| Compound | Space group | System | Theory | Energy relative to the unstrained cell [meV/atom] | Uniaxial stress, positive in tension [GPa] |
|---|---|---|---|---|---|
| tetragonal ScPb2TaO6 | P4/mbm | uniaxial strain ∥ [100]: -2% | PBEsol | 3.784 | -4.389 |